First-principles data

crystal; symmetry; case; functional; remark; result
RuCoPdSi6; I4mm; -; PBEsol; -; DOS(EF) 0.390 states/eV per atom
rutile TaO2; P42/mnm; -; PBE; -; "DOS(EF) 0.414 states/eV per atom; E − E(I41/a) 26.19 meV/atom"
NbZrCN; P4/mmm, tetragonal; at 8 GPa; LDA; -; "DOS(EF) 0.342 states/eV per atom; mean magnitude of the group velocity on the Fermi surface 8.039 10⁵ m/s"
VN; P-6m2, hexagonal; on the lattice of TaN; BLYP; -; "DOS(EF) 0.168 states/eV per atom; mean magnitude of the group velocity on the Fermi surface 1.925 10⁵ m/s"
MnZnTe2; R3m, rhombohedral; -; LDA; "not the ground state; doubtful"; DOS(EF) 0.444 states/eV per atom
PbSiGe2; P3m1; +0.75% biaxial strain in the (0001) plane; PBE; -; "DOS(EF) 0.248 states/eV per atom; strain energy per atom 0.816 meV/atom; mean in-plane stress (negative in compression) 0.746 GPa"
monoclinic NbTe2; -; at 3 GPa; LDA; -; DOS(EF) 0.407 states/eV per atom
SnGe; F-43m, cubic; at 3 GPa; r2SCAN; -; DOS(EF) 0.003 states/eV per atom
Ba2TiMnO6; P4/mmm; -; BLYP; not the ground state; "DOS(EF) 0.097 states/eV per atom; spin polarization around the Fermi energy 99.98 %; maximum spin magnetic moment on a single atom 2.587 μ_B"
HfN; Fm-3m, cubic; at 9 GPa; PBE; -; "DOS(EF) 0.296 states/eV per atom; mean magnitude of the group velocity on the Fermi surface 11.13 10⁵ m/s"
TiC; P63mc; -; LDA (VWN); -; DOS(EF) 0.138 states/eV per atom
TiWS2Se2; -; nanosheet; PBEsol+SOC; doubtful; DOS(EF) 0.434 states/eV per atom
TaVO4; Cmmm, orthorhombic; -0.8% biaxial strain in the (001) plane; PBE; -; "DOS(EF) 0.578 states/eV per atom; spin polarization around the Fermi energy 97.64 %; maximum spin magnetic moment on a single atom 1.759 μ_B; strain energy per atom 1.990 meV/atom; mean in-plane stress (negative in compression) -2.720 GPa"
ScCd3Ag4; Im-3m, cubic; -; vdW-DF2; -; DOS(EF) 0.569 states/eV per atom
La2RuAlO6; P4/mmm, tetragonal; -; LAK; -; DOS(EF) 0.375 states/eV per atom
SrRuO3; Cmcm, orthorhombic; -; LDA; doubtful: the k-mesh, or the interpolation on it, may be too coarse; DOS(EF) 0.448 states/eV per atom
Al2PBi; R-3m; -; r2SCAN; -; "DOS(EF) 0.382 states/eV per atom; mean magnitude of the group velocity on the Fermi surface 9.897 10⁵ m/s"
Ni2GeSi; P21/m, monoclinic; -; LDA; -; DOS(EF) 0.269 states/eV per atom
CuAsH4; Cmmm; -; LDA; -; DOS(EF) 0.168 states/eV per atom
LaAuO2; P-6m2, hexagonal; -; PBE; -; "DOS(EF) 0.287 states/eV per atom; mean magnitude of the group velocity on the Fermi surface 3.124 10⁵ m/s"
Pt2PdNiSi4; Pm, monoclinic; -; r2SCAN; -; DOS(EF) 0.245 states/eV per atom
NiMoP; P-62m; -; optB88-vdW; -; DOS(EF) 0.890 states/eV per atom
HfZrN; Cmmm; -0.8% biaxial strain in the (100) plane; PBEsol; -; "DOS(EF) 0.469 states/eV per atom; strain energy per atom 2.865 meV/atom; mean in-plane stress (negative in compression) -3.621 GPa"
MoReTe4; P-6m2; at 6 GPa; PBE; doubtful: the k-mesh, or the interpolation on it, may be too coarse; DOS(EF) 0.661 states/eV per atom
InMo; Pm-3m, cubic; -; vdW-DF-cx; -; "DOS(EF) 0.892 states/eV per atom; mean magnitude of the group velocity on the Fermi surface 5.153 10⁵ m/s"
Ir2TlSi2; P-3m1; -; optB86b-vdW; -; DOS(EF) 0.279 states/eV per atom
TaSiC2; P63mc, hexagonal; at 9 GPa; PBE; -; DOS(EF) 0.361 states/eV per atom
TlInNP; R3m, rhombohedral; at 3 GPa; PBEsol; -; DOS(EF) 0.190 states/eV per atom
4H-Ag; P63/mmc, hexagonal; -; r2SCAN; -; DOS(EF) 0.263 states/eV per atom
ZnFeO2; P4/mmm, tetragonal; -; PW91; -; "DOS(EF) 0.671 states/eV per atom; mean magnitude of the group velocity on the Fermi surface 1.949 10⁵ m/s; spin polarization around the Fermi energy -95.53 %; maximum spin magnetic moment on a single atom 3.605 μ_B"
Ba2TiRuO6; P4/mmm, tetragonal; -; r2SCAN; -; DOS(EF) 0.133 states/eV per atom
VCo2; P-3m1; -; LAK; -; "DOS(EF) 0.868 states/eV per atom; mean magnitude of the group velocity on the Fermi surface 3.421 10⁵ m/s; spin polarization around the Fermi energy -8.47 %; maximum spin magnetic moment on a single atom 1.746 μ_B"